DFT results

## Y4Mg3Ag10 (space group Cmce)
DFT (r2SCAN) results
volume: 20.6 Å³/atom

## zincblende indium(III) phosphide
DFT (r2SCAN) results
ρ: 4.70 g cm⁻³
energy above the convex hull of competing phases: -281 meV per atom
atomisation energy per atom: 3.27 eV per atom
experiment: density 4787 kg/m³ (cubic -43m), cohesive energy 155 kcal/mol (four-coordinate structure)

## orthorhombic zinc monoarsenide(111)
r2SCAN+rVV10 results
ionization potential: 4.59 eV

## NbCoB4 (space group Cmmm)
DFT (PBEsol) results
shear modulus G: 158 GPa
Young's modulus: 402 GPa

## CoBO3 (space group C2/c)
DFT (r2SCAN) results
lattice contribution to the thermal conductivity along a at 300 K (Boltzmann transport, r2SCAN functional): 57.09 W/(m·K)
lattice thermal conductivity along the b axis at 300 K (BTE, r2SCAN): 66.22 W/(m·K)
r2SCAN BTE lattice thermal conductivity along c at 300 K: 85.56 W/(m·K)
phonon mean-free-path at a normalised accumulated thermal conductivity of 0.5 at 300 K (Peierls–Boltzmann equation, r²SCAN): 165.0 nm
mean κ_lat at 300 K with no phonon–isotope scattering (r2SCAN phonon BTE): 70.75 W/(m·K)
four-phonon scattering fraction for heat-carrying modes at 300 K from the Boltzmann transport equation with r2SCAN: 1.0 %

## SbBrF2 (space group Pca2_1)
at 0 K, r2SCAN results
largest linear electro-optic coefficient at constant strain: 20.04 pm/V
maximum clamped electro-optic figure of merit n³r: 153.1 pm/V
maximum clamped EO figure of merit n³r/ε_r (ε_r in the field direction): 20.51 pm/V

## zirconium tungstate(001) (space group C2/c)
DFT (r2SCAN) results
ionization potential: 8.31 eV

## Ti3Po2O10 (space group P-1)
hybrid DFT (HSE06) results
volume: 11.8 Å³/atom

## AlGe2P (space group Pmm2)
hybrid DFT (HSE06) results
theoretical band gap: 0.73 eV

## ZnP2N4 (space group I-4)
DFT (r2SCAN) results
net magnetic moment μ: 0.00 Bohr magnetons per atom

## SrCa2Co3N3 (strontium calcium cobalt nitride) (space group P4_2/mmc)
DFT (r2SCAN) results
net magnetic moment μ: 0.00 Bohr magnetons per atom

## NiBeP (nickel beryllium phosphide) (space group F-43m), (331) surface, NSP calculation
DFT (r2SCAN) results
surface energy per unit area: 1.49 J m⁻²

## Ca-La-Pt compound Ca7LaPt2 (space group C2/m), wavelength: 633, thickness: 10
DFT (r2SCAN) results
minimum principal-axis plasma energy ħω_p,min: 1.79 eV
second-largest principal plasma energy ħω_p as a fraction of the largest: 0.79
633 nm reflectivity: 71 %
LSPR quality factor −ε′/ε″ (λ = 633 nm): 1.41
L* colour parameter: 85
red–green coordinate a*: 0.00

## CdTe3 (cadmium telluride) (space group C2/c), temperature: 600, bands: hse06, carriers: holes, doping: 19
derived from AMSET without the carriers' screening of phonons (r2SCAN's bands fitted to HSE06's, with spin-orbit coupling), and from the phonons' Boltzmann equation (r2SCAN+rVV10) results
p-type zT_max at 600 K with κ_lat extrapolated from 300 K: 1.53

## ordered BaHf0.5Ti0.5O3 (space group P4/mmm)
DFT (r2SCAN) results
net magnetic moment μ: 0.00 Bohr magnetons per atom

## In18O19 (indium oxide) (space group Imm2), temperature: 900, bands: hse06, carriers: electrons, doping: 19
phonons at Γ and the response to a field (r2SCAN) results
static permittivity entered in the AMSET transport calculation: 11.0
effective polar optical phonon energy: 48 meV